{"formula": "Si-doped AlAs (F-43m, 6.25% of As sites substituted, 1.4×10²¹ cm⁻³)", "case": "periodic array of neutral dopants, at the undoped r2SCAN lattice, no spin-orbit coupling", "xc": "LAK on r²SCAN geometries", "remark": "the same calculation in HSE06 missed its lab check", "computed band gap change of the undoped host at the same hole concentration in a jellium background [eV]": 0.042, "optical effective mass m*_opt of the dopant-free host with as many holes and a uniform neutralizing background [m_0]": 0.598, "unscreened ħω_p (undoped host, same hole concentration in jellium) [eV]": 1.77}